Compound & Space group & Case & Method & Remark & Result \\
\hline
Bi$_5$Se$_8$(001) slab & F$\bar{4}$3m & 17.9 Å film & r2SCAN+D4+SOC & - & electron work function 5.4 eV \\
BaMg$_2$Au$_2$ & I4/mmm & silver substitutional on gold (Ag$_\text{Au}$), 1 in 10 & r2SCAN+rVV10 & - & energy of substitution 1.1 eV \\
Ta$_5$Sb$_4$ & I4/m & neutral tantalum antisite on the antimony site (Ta$_\text{Sb}$), 27-atom cell, Sb-rich & HSE06 & doubtful: it includes the strain energy of another functional's geometry & ΔE$_f$ 3.1 eV \\
InAlGaAs2Sb & P1 & - & PBEsol & doubtful: it relaxed to a cell whose proportions differ from the given one's by over 8% & m$_h$* (harmonic average over directions) 0.066 m_0; G$_{VRH}$ 32.01 GPa; E$_{VRH}$ 81.36 GPa; maximum phonon frequency at Γ (simulation cell) 341.8 cm^-1; ΔE$_{mix}$ vs. Cm InAl$_2$As$_2$Sb and Cm InGa$_2$As$_2$Sb 1.903 meV atom⁻¹; Voigt-Reuss-Hill Poisson ratio ν$_{VRH}$ 0.271 \\